Relaxed structures from a DFT study of these cases:
- a Ge dangling bond (backed by three Ge) with P in place of the Ge near the interface of HfO2 on Ge(001)
- a Ge dangling bond (backed by three Ge) near the interface of HfO2 on Ge(001)

They can include metastable forms and reference structures, such as a clean host or a free molecule. Learned potentials proposed many of the starting structures, and made any amorphous part.

A periodic cell (Ge87H3Hf37O86P, charge -2), relaxed in r2SCAN:
214
Lattice="11.3521 0 0 0 11.3521 0 -0.0988 -0.4446 27.7928" pbc="T T T"
Ge 11.01 8.817 0.389
Ge 0.368 2.454 0.47
P 5.067 3.177 0.451
Ge 8.087 5.46 0.529
Ge 5.848 7.93 0.495
Ge 8.705 0.009 0.634
Ge 2.692 0.083 0.584
Ge 3.368 4.901 0.664
Ge 9.775 7.014 1.641
Ge 7.05 9.799 1.7
Ge 4.216 1.497 1.892
Ge 1.464 4.081 1.942
Ge 4.193 6.847 1.932
Ge 1.271 9.908 1.907
Ge 10.065 1.401 2.034
Ge 6.734 4.014 1.966
Ge 11.272 5.62 3.125
Ge 2.756 8.415 3.196
Ge 8.466 8.418 3.225
Ge 5.646 11.263 3.168
Ge 8.442 2.77 3.268
Ge 2.764 2.689 3.466
Ge 5.62 5.592 3.456
Ge -0.007 11.258 3.475
Ge 1.35 6.977 4.64
Ge 4.2 9.842 4.627
Ge 7.083 1.258 4.679
Ge 9.871 4.22 4.651
Ge 9.858 9.796 4.747
Ge 4.201 4.143 4.822
Ge 7.078 7.045 4.754
Ge 1.389 1.304 4.899
Ge 5.68 2.696 6.132
Ge 2.758 5.594 6.14
Ge 8.508 5.627 6.143
Ge 11.322 8.383 6.114
Ge 5.628 8.47 6.114
Ge 11.288 2.801 6.16
Ge 2.862 11.226 6.188
Ge 8.469 11.242 6.156
Ge 7.084 4.161 7.539
Ge 4.199 7.02 7.535
Ge 4.279 1.308 7.6
Ge 9.887 1.333 7.571
Ge 1.379 4.185 7.597
Ge 9.926 7.004 7.601
Ge 1.39 9.8 7.551
Ge 7.059 9.839 7.587
Ge 5.634 5.586 8.935
Ge -0.02 -0.104 8.95
Ge 5.697 -0.088 9.023
Ge 2.869 2.787 8.966
Ge 8.505 2.78 8.997
Ge -0.005 5.603 9.021
Ge 2.789 8.4 8.997
Ge 8.537 8.476 8.998
Ge 1.414 1.329 10.323
Ge 7.081 7.006 10.33
Ge 7.111 1.355 10.431
Ge 9.964 4.164 10.439
Ge 4.226 9.829 10.377
Ge 4.247 4.202 10.45
Ge 1.363 7.029 10.481
Ge 9.954 9.876 10.487
Ge 2.809 -0.074 11.75
Ge 0.048 2.686 11.823
Ge 5.716 2.775 11.841
Ge 8.541 5.663 11.769
Ge 5.645 8.389 11.754
Ge 8.602 0.042 11.878
Ge 2.764 5.59 11.867
Ge 0.024 8.484 11.97
Ge 7.065 9.926 13.069
Ge 4.176 1.367 13.168
Ge 7.324 4.069 13.196
Ge 4.207 6.985 13.238
Ge 1.353 4.157 13.3
Ge 10.054 1.358 13.444
Ge 9.921 7.013 13.352
Ge 1.501 9.934 13.356
Ge 5.916 5.643 14.298
Ge 5.529 -0.161 14.444
Ge 10.87 5.132 14.548
Ge 8.208 8.376 14.54
Ge 3.22 8.757 14.634
Ge 2.652 2.561 14.679
Ge 9.19 3.31 14.68
O 6.78 7.229 14.717
Ge 0.291 0.107 14.905
O 4.425 10.012 15.278
H 6.328 0.51 15.58
O 1.507 1.367 15.553
O 5.85 5.208 16.026
H 0.005 5.433 15.95
O 3.562 2.869 16.127
O 2.601 8.468 16.238
O 7.998 8.809 16.264
O 10.896 10.823 16.344
O 8.822 2.998 16.413
O 3.002 5.647 16.368
O 8.465 5.923 16.686
Hf 6.576 7.112 16.856
O -0.002 7.931 17.034
O 4.952 8.048 17.232
O 4.306 0.546 17.349
Hf 1.826 6.916 17.434
O 8.059 0.5 17.476
O 5.799 3.023 17.494
Hf 7.511 4.174 17.477
Hf 3.988 4.412 17.543
O 2.069 10.653 17.545
Hf 4.006 9.801 17.561
Hf 2.409 1.32 17.707
Hf 6.187 1.097 17.956
O 0.25 5.669 17.95
Hf 0.233 9.733 18.035
O 2.191 3.341 18.104
Hf 8.155 9.826 18.145
Hf 9.816 6.735 18.212
O 6.093 10.273 18.188
O 5.828 5.608 18.376
Hf 9.714 1.575 18.471
O 7.607 7.698 18.532
O 0.482 1.219 18.571
O 9.837 10.92 18.831
O 2.801 5.683 18.898
O 1.869 8.338 18.899
O 9.846 8.64 18.862
O 8.028 2.706 19.001
O 10.45 3.488 18.979
O 8.314 5.247 18.982
Hf 0.897 4.275 19.292
O 3.944 9.895 19.583
O 2.863 1.128 19.754
O 5.743 0.964 19.859
O 4.24 3.753 19.859
Hf 6.77 6.432 19.936
O 0.565 10.223 20.061
O 7.737 10.175 20.123
O 10.217 6.154 20.189
Hf 9.058 4.019 20.482
O 5.941 8.153 20.501
O 10.077 1.389 20.605
Hf 5.738 10.233 20.583
Hf 0.971 0.866 20.658
O 1.245 2.883 20.828
Hf 2.411 9.103 20.755
Hf 4.413 2.077 20.887
Hf 3.398 5.428 20.852
Hf 9.576 10.385 20.939
O 1.243 5.449 21.014
O 7.834 5.429 21.346
O 3.336 7.355 21.33
O 5.357 5.777 21.481
O 10.454 3.957 21.928
Hf 10.987 6.729 21.949
O 9.531 8.571 21.9
O 4.164 9.544 22.042
O 2.006 10.844 21.989
O 8.057 3.012 22.059
O 0.891 8.319 22.129
O 5.422 0.317 22.218
O 8.358 0.137 22.335
O 10.89 -0.141 22.358
Hf 5.157 7.761 22.405
O 3.212 1.744 22.477
O 5.341 3.131 22.483
O 3.045 4.377 22.531
Hf 1.017 3.886 22.634
Hf 9.658 1.829 22.737
O 6.741 9.222 22.698
Hf 6.755 4.493 22.775
Hf 3.643 -0.129 23.303
O 0.341 2.047 23.391
O 9.553 6.429 23.375
O 6.774 6.708 23.373
Hf 0.592 9.875 23.446
O 0.679 5.724 23.535
Hf 8.38 8.191 23.633
Hf 6.809 -0.184 23.725
Hf 3.867 3.185 23.974
O 4.595 7.487 24.323
O 2.428 9.853 24.3
O 9.534 3.388 24.428
O 10.327 9.049 24.43
O 9.246 0.958 24.594
O 5.006 10.42 24.612
O 6.686 1.632 24.718
O 1.879 3.668 24.66
O 7.379 4.546 24.727
O 4.898 4.736 24.723
O 3.104 1.369 24.909
O 7.962 9.867 24.872
O 0.273 -0.146 25.118
Hf 9.368 5.365 25.085
Hf 1.131 1.707 25.248
Hf 6.081 6.307 25.296
Hf 1.475 5.697 25.465
O 8.131 6.996 25.465
Hf 8.226 2.426 25.63
Hf 3.674 8.867 25.567
Hf 9.699 10.621 25.577
O 2.202 7.497 25.717
O 11.017 5.691 26.164
O 11.157 2.46 26.631
O 5.228 7.818 26.643
O 8.604 4.088 26.947
O 2.646 4.879 26.9
H 0.213 8.018 26.857
O 8.473 0.588 26.961
O 3.374 9.965 27.223
O 1.535 0.873 27.533
O 9.804 9.764 27.544
O 6.658 6.033 27.558

A periodic cell (Ge87H3Hf37O86P, charge -2), relaxed in r2SCAN:
214
Lattice="11.3521 0 0 0 11.3521 0 -0.0988 -0.4446 27.7928" pbc="T T T"
Ge 11.11 8.929 0.38
Ge 0.473 2.543 0.47
P 5.27 3.316 0.492
Ge 8.197 5.563 0.52
Ge 5.943 8.011 0.478
Ge 8.785 0.112 0.642
Ge 2.806 0.168 0.575
Ge 3.492 4.999 0.643
Ge 9.882 7.131 1.622
Ge 7.151 9.88 1.688
Ge 4.341 1.602 1.873
Ge 1.591 4.169 1.924
Ge 4.284 6.955 1.93
Ge 1.381 10.008 1.912
Ge 10.152 1.511 2.037
Ge 6.889 4.15 2.015
Ge 5.709 -0.034 3.133
Ge 11.339 5.664 3.078
Ge 2.807 8.473 3.227
Ge 8.535 8.479 3.217
Ge 8.52 2.822 3.329
Ge 2.845 2.747 3.443
Ge 0.051 -0.022 3.469
Ge 5.679 5.673 3.481
Ge 1.392 7.019 4.632
Ge 4.28 9.925 4.627
Ge 7.13 1.304 4.681
Ge 9.972 4.311 4.673
Ge 9.916 9.859 4.74
Ge 4.255 4.194 4.82
Ge 7.147 7.119 4.766
Ge 1.456 1.371 4.886
Ge 5.714 2.728 6.132
Ge 2.788 5.629 6.133
Ge 8.531 5.656 6.149
Ge -0.01 8.405 6.107
Ge 5.656 8.498 6.122
Ge 8.5 -0.079 6.157
Ge 11.317 2.823 6.159
Ge 2.88 11.25 6.183
Ge 7.113 4.183 7.543
Ge 4.225 7.048 7.538
Ge 1.41 9.816 7.545
Ge 4.298 1.339 7.596
Ge 9.914 1.363 7.575
Ge 1.408 4.221 7.595
Ge 9.938 7.037 7.607
Ge 7.089 9.87 7.59
Ge 11.307 -0.135 8.94
Ge 5.611 5.559 8.924
Ge 5.688 -0.089 9.028
Ge 2.837 2.766 8.976
Ge 8.501 2.778 8.996
Ge -0.018 5.603 9.029
Ge 2.778 8.394 8.989
Ge 8.509 8.457 9.018
Ge 1.38 1.305 10.32
Ge 7.051 6.977 10.331
Ge 7.108 1.351 10.432
Ge 9.946 4.159 10.448
Ge 4.211 9.817 10.372
Ge 4.233 4.194 10.454
Ge 1.354 7.026 10.483
Ge 9.947 9.865 10.497
Ge 2.768 -0.109 11.74
Ge 5.594 8.341 11.745
Ge 0.003 2.65 11.825
Ge 5.659 2.727 11.843
Ge 8.495 5.627 11.784
Ge 8.548 -0.012 11.88
Ge 2.699 5.532 11.866
Ge -0.036 8.421 11.984
Ge 7.02 9.865 13.065
Ge 4.131 1.321 13.177
Ge 7.259 4.038 13.198
Ge 4.151 6.936 13.224
Ge 1.295 4.115 13.323
Ge 1.454 9.897 13.333
Ge 10.002 1.312 13.431
Ge 9.876 6.96 13.388
Ge 5.835 5.591 14.32
Ge 5.462 11.108 14.433
Ge 8.138 8.31 14.547
Ge 10.784 5.047 14.565
Ge 3.144 8.69 14.619
Ge 2.586 2.498 14.678
Ge 9.106 3.235 14.694
O 6.703 7.177 14.736
Ge 0.225 0.042 14.896
O 4.37 9.918 15.264
O 1.437 1.302 15.545
H 6.277 0.427 15.562
O 5.766 5.169 16.05
H 11.252 5.323 15.981
O 3.492 2.803 16.135
O 2.542 8.423 16.229
O 7.938 8.768 16.264
O 10.841 10.755 16.337
O 8.759 2.943 16.437
O 2.942 5.594 16.358
O 8.405 5.875 16.698
Hf 6.522 7.073 16.878
O -0.034 7.887 17.04
O 4.257 0.478 17.307
O 4.879 7.976 17.27
Hf 1.793 6.876 17.435
O 8.019 0.471 17.484
O 5.758 2.974 17.497
Hf 7.469 4.138 17.516
Hf 3.949 4.375 17.536
O 2.022 10.619 17.539
Hf 3.945 9.741 17.563
Hf 2.37 1.29 17.683
Hf 6.127 1.033 17.912
O 0.218 5.635 17.961
Hf 0.196 9.696 18.035
O 2.158 3.311 18.108
Hf 8.127 9.796 18.146
Hf 9.784 6.703 18.217
O 6.057 10.219 18.176
O 5.817 5.564 18.399
Hf 9.677 1.559 18.479
O 7.573 7.669 18.536
O 0.45 1.199 18.559
O 9.81 8.614 18.844
O 9.81 10.9 18.83
O 2.78 5.659 18.89
O 1.857 8.317 18.893
O 8.008 2.699 19.036
O 10.427 3.467 18.993
O 8.3 5.229 19.005
Hf 0.875 4.245 19.303
O 3.919 9.879 19.583
O 2.842 1.108 19.727
O 5.711 0.932 19.823
O 4.216 3.742 19.838
Hf 6.758 6.407 19.956
O 0.537 10.197 20.062
O 7.718 10.165 20.122
O 10.198 6.158 20.203
Hf 9.037 4 20.505
O 5.936 8.137 20.513
Hf 0.959 0.846 20.636
O 10.058 1.368 20.601
Hf 5.72 10.214 20.575
O 1.234 2.858 20.838
Hf 3.391 5.423 20.841
Hf 2.397 9.087 20.754
Hf 4.401 2.064 20.854
Hf 9.558 10.402 20.945
O 1.232 5.439 21.017
O 3.327 7.346 21.334
O 7.815 5.406 21.372
O 5.343 5.769 21.496
O 10.456 3.923 21.929
Hf 10.99 6.738 21.95
O 9.539 8.587 21.902
O 4.162 9.531 22.043
O 2.009 10.838 21.974
O 8.062 3.002 22.105
O 0.895 8.32 22.149
O 5.429 0.306 22.2
O 8.365 0.135 22.341
O 10.901 -0.119 22.358
O 5.35 3.108 22.428
Hf 5.157 7.753 22.415
O 3.22 1.736 22.46
O 3.046 4.359 22.506
Hf 1.024 3.884 22.643
Hf 9.685 1.842 22.745
O 6.744 9.221 22.71
Hf 6.733 4.482 22.814
Hf 3.651 -0.133 23.286
O 0.362 2.059 23.416
O 9.566 6.448 23.373
O 6.793 6.716 23.378
O 0.68 5.718 23.548
Hf 0.599 9.893 23.45
Hf 8.392 8.215 23.637
Hf 6.817 -0.165 23.719
Hf 3.896 3.172 23.936
O 4.607 7.483 24.337
O 2.436 9.87 24.306
O 9.586 3.421 24.447
O 10.331 9.082 24.432
O 9.24 1 24.591
O 4.995 4.735 24.581
O 5.014 10.425 24.603
O 6.686 1.664 24.701
O 1.928 3.68 24.66
O 7.431 4.546 24.762
O 3.149 1.376 24.896
O 7.968 9.898 24.879
O 0.285 -0.117 25.121
Hf 9.426 5.385 25.091
Hf 1.179 1.721 25.258
Hf 6.125 6.321 25.296
Hf 1.52 5.716 25.464
O 8.156 7.013 25.462
Hf 8.222 2.488 25.617
Hf 3.706 8.892 25.566
Hf 9.707 10.667 25.571
O 2.226 7.52 25.713
O 11.071 5.729 26.184
O 11.249 2.533 26.634
O 5.283 7.857 26.63
O 2.795 4.926 26.852
H 0.328 8.133 26.851
O 8.505 0.665 26.96
O 8.674 4.14 26.957
O 3.433 10.001 27.219
O 1.613 0.93 27.525
O 9.893 9.875 27.547
O 6.712 6.075 27.563

A periodic cell (Ge87H3Hf37O86P, charge -2), relaxed in r2SCAN:
214
Lattice="11.3521 0 0 0 11.3521 0 -0.0988 -0.4446 27.7928" pbc="T T T"
P 5.005 3.112 0.427
Ge 0.264 2.376 0.465
Ge 8.02 5.413 0.534
Ge 5.801 7.885 0.496
Ge 11.053 8.678 0.464
Ge 2.593 0.05 0.598
Ge 3.284 4.824 0.617
Ge 8.774 11.179 0.685
Ge 9.736 6.935 1.674
Ge 7.022 9.729 1.708
Ge 4.157 1.449 1.878
Ge 1.392 4.024 1.919
Ge 6.668 3.95 1.95
Ge 4.12 6.788 1.889
Ge 1.248 9.859 1.963
Ge 10.028 1.325 2.076
Ge 11.244 5.568 3.143
Ge 2.745 8.372 3.208
Ge 8.439 8.369 3.239
Ge 5.622 11.236 3.15
Ge 8.396 2.724 3.258
Ge 5.57 5.559 3.422
Ge 2.719 2.654 3.451
Ge 11.332 11.221 3.519
Ge 1.325 6.947 4.639
Ge 4.19 9.813 4.622
Ge 7.042 1.234 4.676
Ge 9.835 4.173 4.653
Ge 7.038 7.002 4.742
Ge 4.16 4.118 4.799
Ge 9.828 9.763 4.755
Ge 1.377 1.281 4.916
Ge 5.651 2.692 6.118
Ge 2.745 5.58 6.129
Ge 8.49 5.607 6.132
Ge 11.309 8.367 6.111
Ge 5.623 8.459 6.107
Ge 8.452 11.235 6.141
Ge 11.276 2.791 6.158
Ge 2.867 11.213 6.187
Ge 7.062 4.158 7.527
Ge 4.186 7.015 7.518
Ge 1.383 9.793 7.539
Ge 4.274 1.308 7.602
Ge 9.872 1.328 7.556
Ge 1.368 4.187 7.59
Ge 9.912 6.998 7.593
Ge 7.055 9.841 7.574
Ge -0.015 -0.091 8.931
Ge 5.637 5.609 8.925
Ge 5.713 -0.075 9.013
Ge 2.868 2.802 8.958
Ge 8.501 2.793 8.974
Ge 0.002 5.622 9.013
Ge 2.795 8.407 8.981
Ge 8.54 8.492 8.986
Ge 1.419 1.342 10.303
Ge 7.077 7.042 10.319
Ge 4.244 9.838 10.349
Ge 7.131 1.373 10.422
Ge 4.248 4.232 10.436
Ge 9.961 4.184 10.408
Ge 1.377 7.053 10.476
Ge 9.964 9.898 10.476
Ge 2.845 -0.053 11.703
Ge 8.554 5.708 11.73
Ge 0.054 2.72 11.78
Ge 5.726 2.806 11.805
Ge 5.658 8.43 11.761
Ge 8.639 0.078 11.878
Ge 2.787 5.633 11.87
Ge 0.058 8.537 11.958
Ge 4.191 1.399 13.115
Ge 7.322 4.127 13.14
Ge 7.079 9.987 13.069
Ge 1.361 4.174 13.252
Ge 4.216 7.045 13.265
Ge 9.943 7.059 13.311
Ge 1.557 10.002 13.337
Ge 10.115 1.406 13.441
Ge 5.949 5.709 14.281
Ge 5.556 -0.071 14.442
Ge 10.881 5.165 14.493
Ge 8.262 8.448 14.514
Ge 2.731 2.647 14.622
Ge 9.185 3.365 14.598
O 6.837 7.293 14.708
Ge 3.26 8.847 14.662
Ge 0.456 0.245 14.891
O 4.442 10.128 15.307
H 6.328 0.623 15.579
O 1.68 1.465 15.618
O 3.869 3.254 15.758
H 0.013 5.461 15.898
O 5.923 5.294 16.022
O 8.764 3.091 16.312
O 3.069 5.821 16.285
O 2.63 8.568 16.264
O 8.084 8.893 16.254
O 11.068 10.87 16.285
O 8.526 6.014 16.669
Hf 6.657 7.188 16.838
O 0.001 7.981 17.034
O 5.052 8.172 17.2
Hf 7.538 4.243 17.436
Hf 4.079 4.521 17.37
Hf 1.878 6.974 17.415
O 8.091 0.604 17.529
O 4.35 0.689 17.466
O 5.824 3.117 17.512
Hf 4.112 9.897 17.601
O 2.147 10.681 17.603
Hf 2.414 1.299 17.943
O 2.342 3.35 17.922
O 0.313 5.696 17.892
Hf 0.318 9.787 17.965
Hf 6.247 1.237 18.088
Hf 8.154 9.923 18.113
Hf 9.882 6.771 18.179
O 6.171 10.393 18.2
O 5.853 5.714 18.351
O 7.684 7.795 18.523
Hf 9.736 1.612 18.58
O 0.493 1.311 18.663
O 9.93 10.911 18.689
O 2.868 5.674 18.822
O 10.481 3.557 18.915
O 8.327 5.313 18.945
O 1.934 8.379 18.885
O 8.029 2.775 18.979
O 9.991 8.635 19.032
Hf 1.002 4.254 19.158
O 4.057 9.938 19.627
O 2.841 1.105 19.924
Hf 6.806 6.519 19.917
O 5.811 0.992 19.995
O 4.245 3.714 19.978
O 0.618 10.301 20.02
O 10.253 6.143 20.096
O 7.9 10.225 20.162
Hf 9.134 4.147 20.438
O 5.99 8.225 20.527
O 10.041 1.515 20.65
Hf 2.454 9.148 20.726
Hf 9.833 9.926 20.706
Hf 5.857 10.291 20.735
O 1.208 2.925 20.752
Hf 3.415 5.426 20.812
Hf 0.879 0.92 20.872
O 1.31 5.421 20.896
Hf 4.422 2.067 21.031
O 7.88 5.541 21.313
O 3.342 7.383 21.273
O 5.375 5.806 21.439
O 9.407 8.329 21.847
O 10.488 4.359 21.929
Hf 10.903 6.606 21.943
O 8.09 3.131 21.983
O 0.782 8.299 21.958
O 4.136 9.582 22.063
O 1.914 10.844 22.072
O 10.714 10.967 22.25
O 5.312 0.361 22.361
Hf 5.107 7.79 22.392
O 8.062 0.345 22.547
O 3.118 1.779 22.534
Hf 0.999 3.922 22.538
O 3.036 4.438 22.564
Hf 9.422 1.71 22.704
O 5.317 3.148 22.657
Hf 6.764 4.548 22.7
O 6.678 9.293 22.715
O 0.283 1.929 23.07
O 6.71 6.759 23.346
Hf 3.537 -0.132 23.385
O 9.515 6.384 23.449
Hf 0.564 9.737 23.394
O 0.776 5.806 23.477
Hf 8.322 8.14 23.654
Hf 6.685 -0.198 23.911
Hf 3.738 3.243 24.043
O 2.412 9.652 24.216
O 4.533 7.48 24.304
O 9.461 3.345 24.418
O 10.302 8.922 24.387
O 1.656 3.606 24.575
O 7.242 4.656 24.629
O 9.579 0.892 24.666
O 4.878 10.444 24.729
O 2.857 1.331 24.919
O 4.684 4.751 24.936
O 7.982 9.856 24.886
O 6.93 1.522 24.991
O 0.356 -0.326 25.072
Hf 0.869 1.647 25.066
Hf 9.226 5.324 25.111
Hf 5.985 6.291 25.281
Hf 1.392 5.646 25.438
O 8.047 7.013 25.477
Hf 3.585 8.796 25.612
Hf 9.768 10.467 25.594
Hf 8.537 2.226 25.829
O 2.164 7.404 25.831
O 10.932 5.629 26.111
O 10.927 2.286 26.614
O 5.185 7.806 26.65
O 8.534 4.058 26.926
O 2.475 4.672 26.859
O 8.606 0.403 27.01
H 0.316 7.856 26.97
O 3.245 9.931 27.221
O 1.394 0.793 27.555
O 6.614 5.998 27.555
O 9.857 9.594 27.568

A periodic cell (Ge87H3Hf37O86P, charge -1, net moment 1 μB), relaxed in r2SCAN:
214
Lattice="11.3521 0 0 0 11.3521 0 -0.0988 -0.4446 27.7928" pbc="T T T"
Ge 11.091 8.893 0.382
Ge 0.443 2.52 0.469
P 5.237 3.274 0.525
Ge 8.178 5.536 0.523
Ge 5.918 7.992 0.483
Ge 2.782 0.143 0.578
Ge 8.761 0.076 0.638
Ge 3.453 4.981 0.662
Ge 9.858 7.097 1.633
Ge 7.122 9.858 1.692
Ge 4.305 1.566 1.893
Ge 1.549 4.144 1.934
Ge 4.263 6.936 1.935
Ge 1.357 9.981 1.912
Ge 10.123 1.478 2.029
Ge 6.867 4.129 2.022
Ge 11.327 5.657 3.104
Ge 5.697 -0.048 3.152
Ge 2.791 8.457 3.229
Ge 8.518 8.466 3.22
Ge 8.5 2.8 3.324
Ge 0.033 -0.04 3.467
Ge 2.821 2.734 3.454
Ge 5.663 5.659 3.484
Ge 1.382 7.012 4.643
Ge 4.259 9.906 4.633
Ge 7.113 1.294 4.688
Ge 9.941 4.287 4.673
Ge 9.901 9.846 4.74
Ge 4.239 4.184 4.82
Ge 7.129 7.107 4.765
Ge 1.434 1.354 4.886
Ge 5.7 2.727 6.136
Ge 2.783 5.622 6.136
Ge -0.017 8.407 6.112
Ge 5.65 8.496 6.127
Ge 8.492 -0.086 6.154
Ge 11.308 2.82 6.161
Ge 8.524 5.655 6.153
Ge 2.871 11.249 6.189
Ge 7.102 4.182 7.541
Ge 4.215 7.045 7.537
Ge 1.403 9.815 7.549
Ge 4.292 1.337 7.597
Ge 9.901 1.36 7.569
Ge 1.401 4.218 7.592
Ge 9.936 7.036 7.606
Ge 7.082 9.872 7.589
Ge 11.315 -0.116 8.943
Ge 5.62 5.578 8.928
Ge 5.686 -0.084 9.027
Ge 2.838 2.772 8.976
Ge 8.5 2.786 8.995
Ge -0.015 5.608 9.025
Ge 2.782 8.403 8.994
Ge 8.514 8.468 9.013
Ge 1.389 1.315 10.324
Ge 7.055 6.997 10.328
Ge 7.107 1.358 10.425
Ge 4.231 4.204 10.443
Ge 9.952 4.166 10.439
Ge 4.215 9.825 10.375
Ge 1.356 7.031 10.48
Ge 9.945 9.876 10.488
Ge 2.781 -0.094 11.743
Ge 0.015 2.667 11.821
Ge 5.665 2.746 11.83
Ge 8.508 5.649 11.763
Ge 5.608 8.362 11.751
Ge 8.56 0.009 11.88
Ge 2.717 5.553 11.871
Ge -0.022 8.445 11.977
Ge 7.032 9.887 13.067
Ge 4.141 1.344 13.171
Ge 7.266 4.067 13.162
Ge 4.169 6.956 13.23
Ge 1.306 4.129 13.316
Ge 1.465 9.915 13.335
Ge 10.02 1.329 13.426
Ge 9.881 6.979 13.368
Ge 5.86 5.613 14.313
Ge 5.481 -0.21 14.435
Ge 8.159 8.334 14.544
Ge 9.105 3.265 14.647
Ge 10.794 5.072 14.555
Ge 3.161 8.713 14.623
Ge 2.601 2.522 14.681
O 6.73 7.195 14.72
Ge 0.242 0.062 14.902
O 4.376 9.957 15.25
O 1.456 1.322 15.535
H 6.294 0.457 15.563
O 5.8 5.178 16.034
H 11.251 5.337 15.977
O 3.513 2.822 16.127
O 2.558 8.437 16.226
O 7.961 8.784 16.258
O 10.859 10.77 16.335
O 8.72 2.975 16.367
O 2.964 5.608 16.358
O 8.428 5.897 16.689
Hf 6.542 7.086 16.869
O -0.018 7.895 17.031
O 4.906 8.009 17.234
O 4.282 0.502 17.321
Hf 1.806 6.885 17.432
O 8.045 0.48 17.488
O 5.76 2.992 17.501
Hf 7.472 4.15 17.498
Hf 3.958 4.383 17.543
O 2.042 10.629 17.535
Hf 3.973 9.767 17.565
Hf 2.388 1.295 17.699
Hf 6.159 1.058 17.934
O 0.231 5.636 17.943
Hf 0.215 9.699 18.039
O 2.168 3.317 18.106
Hf 8.141 9.802 18.149
Hf 9.797 6.704 18.208
O 6.074 10.24 18.177
O 5.819 5.584 18.383
Hf 9.697 1.55 18.501
O 7.579 7.682 18.532
O 0.465 1.197 18.567
O 9.825 8.61 18.842
O 9.828 10.892 18.839
O 2.784 5.663 18.893
O 1.862 8.321 18.892
O 8.014 2.701 19.008
O 10.434 3.468 18.982
O 8.303 5.236 18.992
Hf 0.881 4.254 19.299
O 3.931 9.88 19.583
O 2.854 1.109 19.737
O 5.727 0.941 19.84
O 4.224 3.745 19.845
Hf 6.762 6.415 19.947
O 0.558 10.2 20.062
O 7.727 10.164 20.124
O 10.211 6.141 20.194
Hf 9.045 4.009 20.493
O 5.94 8.141 20.512
Hf 0.97 0.847 20.649
O 10.06 1.371 20.603
Hf 5.729 10.219 20.582
O 1.239 2.862 20.832
Hf 3.395 5.422 20.845
Hf 2.404 9.088 20.755
Hf 4.41 2.068 20.866
O 1.238 5.439 21.019
Hf 9.563 10.39 20.951
O 3.333 7.346 21.334
O 7.822 5.413 21.362
O 5.35 5.769 21.491
O 10.457 3.929 21.925
Hf 10.991 6.731 21.947
O 9.538 8.576 21.902
O 4.165 9.532 22.044
O 2.012 10.836 21.984
O 8.063 3.005 22.088
O 0.895 8.316 22.143
O 5.43 0.306 22.21
O 8.365 0.132 22.342
O 10.901 -0.129 22.359
O 5.35 3.113 22.444
Hf 5.159 7.752 22.412
O 3.22 1.736 22.466
O 3.048 4.362 22.515
Hf 1.024 3.882 22.638
Hf 9.677 1.838 22.743
O 6.746 9.218 22.709
Hf 6.743 4.484 22.801
Hf 3.651 -0.136 23.293
O 0.359 2.052 23.404
O 9.563 6.44 23.372
O 6.789 6.708 23.38
O 0.676 5.716 23.549
Hf 0.6 9.883 23.451
Hf 8.391 8.205 23.637
Hf 6.817 -0.174 23.724
Hf 3.891 3.172 23.946
O 4.607 7.482 24.336
O 2.435 9.86 24.309
O 9.578 3.407 24.442
O 10.331 9.07 24.433
O 9.236 0.986 24.593
O 4.976 4.731 24.622
O 5.013 10.419 24.61
O 6.682 1.655 24.707
O 1.916 3.676 24.662
O 7.425 4.537 24.754
O 3.135 1.371 24.902
O 7.967 9.884 24.882
O 0.282 -0.126 25.123
Hf 9.418 5.377 25.083
Hf 1.166 1.717 25.247
Hf 6.117 6.313 25.293
Hf 1.509 5.705 25.465
O 8.153 6.999 25.467
Hf 8.218 2.476 25.614
Hf 3.701 8.882 25.565
Hf 9.705 10.653 25.573
O 2.225 7.505 25.726
O 11.06 5.715 26.186
O 11.227 2.511 26.635
O 5.274 7.842 26.636
O 2.76 4.897 26.873
H 0.302 8.094 26.851
O 8.496 0.633 26.963
O 8.656 4.12 26.962
O 3.426 9.986 27.23
O 1.596 0.915 27.543
O 6.703 6.064 27.581
O 9.872 9.834 27.557
